First-principles data

With r2SCAN meta-GGA, we obtain for ZnGeN2 (P21/c) (at 300 K) a κ_L along a of 34 W/(m K), a κ_lat (b axis) of 39 W/(m K) and a κ_L,c of 42 W/(m K).

With r2SCAN meta-GGA, we obtain for Nd2AlO3N (I4mm) (at 300 K) a phonon thermal conductivity (κ_ph) of 8.7 W/(m K), a lattice thermal conductivity κ_pure of isotopically pure material of 8.8 W/(m K), a lattice contribution to the thermal conductivity with 100 nm grains of 5.8 W/(m K), a thermal diffusivity α (lattice only) of 3.3 mm²/s, a ρc_v of 2.61 MJ/(m³ K) and a heat-capacity-weighted anharmonic phonon linewidth as a percentage of frequency of 2.3.